Calculated properties

- gas-phase abstraction Al(CH3CH(CH3)O)(CH3)2 + O → Al(CH3CH(CH3)O)(CH2)(CH3) + OH: r2SCAN-D4//ωB97X-D3(BJ) ΔH$_{rxn}$ at 298 K -37.5 kJ/mol
- third transition state in the aqueous cleavage of the B-N bond of B(NH2)(OH)-NHB(NH2)2 (a cluster model of boron nitride) by HF, 3 further explicit waters, etchant at 1 mol/L, associative path; at this point: H transfer: ωB97M-V/SMD//B3LYP-D4 Wiberg bond index of the B–N bond to the leaving group 0.60, charge of the central B in Knizia's intrinsic atomic orbital scheme 0.92 e, leaving-nitrogen IAO charge -0.73 e
- regular gallium–oxygen bond near the interface of amorphous SiO$_2$ on β-Ga$_2$O$_3$($\bar{2}$01), 0.0 Å into the β-Ga2O3 from interface 1, total charge 0, reaction: Ga-O + H2O → Ga-OH + H-O: HISS (remark: one path at one site in one model; the bonds that change differ from those named; not checked against measurements) energy of the reaction-path starting point relative to the neutral site and H$_2$O at infinite separation -0.19 eV, transition-state energy, E$_{TS}$, with the bare neutral site and H$_2$O in the gas phase as the energy zero 0.02 eV, final-state energy relative to the isolated neutral site and gas-phase H$_2$O -0.80 eV
- hydroxylated monoclinic ZrO$_2$(001) slab carrying 7.5 bridging OH groups per square nanometer, band of the Zr-O stretch of OH bonded to two Zr (mixed with the bend of OH bonded to two Zr; one mode per cell) at the reacting site after the step O-H* + MoO2Cl2 → O-MoO2Cl* + HCl, in-plane cell area of 1.1 nm²: rev-vdW-DF2 (remark: not checked against measurements; the product may have lower forms; less sure, as it couples to atoms that were held) infrared band strength per cell for out-of-plane polarisation 0.2 km/mol